reduced-density amorphous InGaZnO4 (ρ = 4.75 g cm⁻³), In atom (bonded to 6 O; 3.79 Å from the defect) at an O vacancy (charge +2; the missing O was bonded to 2 Ga and 1 Zn; nearest metals Ga at 2.5 Å, Ga at 2.9 Å, Zn at 3.0 Å, Ga at 3.6 Å and In at 3.8 Å) by HSE06 on r²SCAN geometries (remark: such values missed their lab check, which had only other elements; a learned potential made the glass) → quadrupole coupling C_Q of ¹¹⁵In -183 MHz